Calculations on Ni2Cu3 in C2/m, no. 12 (-3% biaxial strain in the (001) plane) with LDA yield a strain energy Es of 20.10 meV/atom and a mean in-plane normal stress in the tension-positive convention of -10.53 GPa. Calculations on InGaTe2 in I222 (-4.5% biaxial strain in the (001) plane, other dimensions held) with vdW-DF-C09 yield a strain energy Es of 32.69 meV/atom and a mean in-plane normal stress in the tension-positive convention of -4.557 GPa. With PET-OMat-S (machine-learned potential), we obtain for Ge4Si in C2/m (+1.6% biaxial strain in the (100) plane) a strain energy Es of 5.006 meV/atom and a mean in-plane normal stress in the tension-positive convention of 2.132 GPa. With PET-OMat-S (machine-learned potential), we obtain for TaMoCo3Ni3 in Pm, no. 6 (-2.25% biaxial strain in the (001) plane, other dimensions held) a strain energy Es of 21.91 meV/atom and a mean in-plane normal stress in the tension-positive convention of -13.97 GPa. Calculations on Fe3GeS4O in P-6m2 (+2.4% biaxial strain in the (0001) plane, other dimensions held) with MACE-MPA-0 (machine-learned potential) yield a strain energy Es of 9.727 meV/atom and a mean in-plane normal stress in the tension-positive convention of 3.170 GPa. With PET-OMat-S (machine-learned potential), we obtain for In2GaAlN4 in Cm, no. 8 (-2% uniaxial strain along [100]) a strain energy Es of 3.397 meV/atom and a stress along the uniaxial loading direction (positive for tension) of -4.046 GPa. Calculations on Cd4S2SeTe in R3m, no. 160 (+2% biaxial strain in the (0001) plane) with Stillinger-Weber (force field) yield a strain energy Es of 7.256 meV/atom and a mean in-plane normal stress in the tension-positive convention of 2.041 GPa. Calculations on In4PAs3 in Cmm2 (+3.6% biaxial strain in the (100) plane) with GFN1-xTB (tight binding) yield a strain energy Es of 18.50 meV/atom and a mean in-plane normal stress in the tension-positive convention of 3.033 GPa. Calculations on Zr6CN3 in R3, no. 146 (+2.25% uniaxial strain along [0001]) with PET-MAD-S 1.6 (machine-learned potential) yield a strain energy Es of 6.175 meV/atom and a stress along the uniaxial loading direction (positive for tension) of 6.056 GPa. With MACE-MPA-0 (machine-learned potential), we obtain for InAlN2 in P3m1, no. 156 (-3% uniaxial strain along [0001]) a strain energy Es of 8.950 meV/atom and a stress along the uniaxial loading direction (positive for tension) of -6.852 GPa. With r2SCAN, we obtain for NaCdSb in Pnma, no. 62 (+1.2% biaxial strain in the (100) plane) a strain energy Es of 2.045 meV/atom and a mean in-plane normal stress in the tension-positive convention of 0.996 GPa. With PET-OMat-S (machine-learned potential), we obtain for HfTiO4 in C2 (+1% biaxial strain in the (001) plane) a strain energy Es of 1.841 meV/atom and a mean in-plane normal stress in the tension-positive convention of 2.219 GPa.